Computed values

[transition-state theory on HSE06-D3(BJ)//r2SCAN+rVV10] low-cristobalite SiO2(101) carrying 4.9 single silanol (≡Si–OH) sites per nm², etch step (*O)3SiBr + HCl(g) → (*O)2SiBrCl + *OH (HCl breaking the Si-O back bond), in-plane cell area of 1.63 nm² (remark: r2SCAN+rVV10 missed its lab check on barriers): log₁₀ of the surface reaction rate constant k (s⁻¹) from the adsorbed state at 25 °C = -20.4, log₁₀ of the surface reaction rate constant k (s⁻¹) from the adsorbed state at 250 °C = -6.5, log₁₀ of the surface reaction rate constant k (s⁻¹) from the adsorbed state at 600 °C = 0.9